Calculated properties

We ran r²SCAN on Ti0.8Hf0.2O1.22N0.52 on GaN (remark: a learned potential made the glass) and found that its density of the insulating layer is 4.913 g/cm^3 and its high-frequency dielectric constant of the insulator is 6.006.
We ran r²SCAN on amorphous Sc0.9Si0.1O1.55 on SiGe3 (remark: a learned potential made the glass; this method failed its lab check) and found that its density of the insulating layer is 3.573 g/cm^3 and its high-frequency dielectric constant of the insulator is 3.965.
We ran r²SCAN on Ti0.9Sc0.1O1.95 on GaAs (remark: a learned potential made the glass; this method failed its lab check) and found that its density of the insulating layer is 3.324 g/cm^3 and its high-frequency dielectric constant of the insulator is 4.482.
We ran r²SCAN on Sc0.7Ga0.3O1.5 on InGaAs2 (remark: a learned potential made the glass; this method failed its lab check) and found that its density of the insulating layer is 4.095 g/cm^3 and its high-frequency dielectric constant of the insulator is 3.966.
When Al0.6Nb0.4O1.9 on 4H-SiC is calculated with r²SCAN (remark: a learned potential made the glass), the density of the insulating layer is 3.545 g/cm^3 and the high-frequency dielectric constant of the insulator is 3.342.
We ran r²SCAN on Ti0.9Al0.1O1.95 on Ge (remark: a learned potential made the glass; this method failed its lab check) and found that its density of the insulating layer is 3.153 g/cm^3 and its high-frequency dielectric constant of the insulator is 4.280.
We ran r²SCAN on Ba2Sc2O5 on SiGe3 (remark: a learned potential made the glass; this method failed its lab check) and found that its density of the insulating layer is 4.424 g/cm^3 and its high-frequency dielectric constant of the insulator is 3.556.
We ran r²SCAN on amorphous Al0.6Sc0.4O1.5 on InGaAs2 (remark: a learned potential made the glass; this method failed its lab check) and found that its density of the insulating layer is 3.272 g/cm^3 and its high-frequency dielectric constant of the insulator is 3.285.